(110) MgPd₅Ag₄ surface [P4/mmm, tetragonal], 8.9 Å film | DFT-PBEsol | surface energy 1.33 J/m²
(010) HfRh₆Al₅ surface [Cmmm, orthorhombic], 18.9 Å film | DFT (r2SCAN) | surface energy 1.88 J/m²
(0001) ScHf₂Zr₄ surface [R3̄m, rhombohedral], 17.9 Å film | r²SCAN+SOC (remark: doubtful: it includes the strain energy of another functional's geometry) | surface energy 1.70 J/m²
(010) PtNi₂Cu₃ surface [Cm, monoclinic], 6.5 Å film | DFT-PBEsol | surface energy 2.24 J/m²
Ti2Te3 [C2/m], (100) surface, 12.0 Å film | hybrid DFT (HSE06) (remark: doubtful: it includes the strain energy of another functional's geometry) | surface energy 0.05 J/m²
(101̄1) MgZr₂ surface [C2/m, monoclinic], 8.2 Å film | DFT-PBEsol | surface energy 1.43 J/m²
(110) Ga₃PAs₂ surface [C222₁, orthorhombic], 15.9 Å film | hybrid DFT (HSE06) | surface energy 1.11 J/m²
(010) FeCoPt₂ surface [Cm, monoclinic], 4.0 Å film | hybrid DFT (HSE06) (remark: doubtful: it includes the strain energy of another functional's geometry) | surface energy 1.91 J/m²
(0001) MoGe₂ surface [P6₂22, hexagonal], 11.2 Å film | DFT-PBEsol | surface energy 1.60 J/m²
(100) GeSe surface [Imm2, orthorhombic], 11.3 Å film | DFT-PBEsol | surface energy 0.33 J/m²
(100) CdGaNO surface [Pca2₁, orthorhombic], 11.6 Å film | DFT (LDA) (remark: doubtful: it includes the strain energy of another functional's geometry) | surface energy 1.36 J/m²
(110) Sc₃Ni₂Ga surface [P4/mmm, tetragonal], 9.0 Å film | DFT (r2SCAN) | surface energy 1.37 J/m²
(112̄0) BaAuGe surface [P6̄m2, hexagonal], 8.9 Å film | DFT (LDA) (remark: doubtful: it includes the strain energy of another functional's geometry) | surface energy 0.99 J/m²
(010) SrInSn₄ surface [Immm, orthorhombic], 14.0 Å film | MS-PBEl (remark: doubtful: it includes the strain energy of another functional's geometry) | surface energy 0.61 J/m²
(010) LaYO₄ surface [Cm, monoclinic], 7.9 Å film | r²SCAN+D3(BJ) | surface energy 1.30 J/m²
(100) FrNaH₂ surface [P4/nmm, tetragonal], 13.5 Å film | MS-PBEl (remark: doubtful: it includes the strain energy of another functional's geometry) | surface energy 0.17 J/m²
(110) MgYPdAg surface [F4̄3m, cubic], 21.6 Å film | rVV10 (remark: doubtful: it includes the strain energy of another functional's geometry) | surface energy 1.09 J/m²
Fr4RbBr5 [Immm], (010) surface, 14.5 Å film | hybrid DFT (HSE06) | surface energy 0.07 J/m²
Pt2GeSi [Pmma], (100) surface, 7.3 Å film | DFT-PBEsol | surface energy 0.84 J/m²
(010) ordered Mg₀.₅Zn₀.₅Te surface [Pna2₁, orthorhombic], 17.7 Å film | DFT-PBEsol | surface energy 0.30 J/m²
(101̄0) HfRh₃Ge₂ surface [P6₃/mmc, hexagonal], 3.7 Å film | hybrid DFT (HSE06) (remark: doubtful: it includes the strain energy of another functional's geometry) | surface energy 1.99 J/m²
(001) Hf₃TiIn surface [Cmcm, orthorhombic], 6.5 Å film | HISS (remark: doubtful: it includes the strain energy of another functional's geometry) | surface energy 1.85 J/m²
(100) Co₂NiCu surface [I4̄m2, tetragonal], 5.3 Å film | hybrid DFT (HSE06) (remark: doubtful: it includes the strain energy of another functional's geometry) | surface energy 1.64 J/m²
(110) HfZr₃NbN₅ surface [I4mm, tetragonal], 9.0 Å film | hybrid DFT (HSE06) (remark: doubtful: it includes the strain energy of another functional's geometry) | surface energy 1.43 J/m²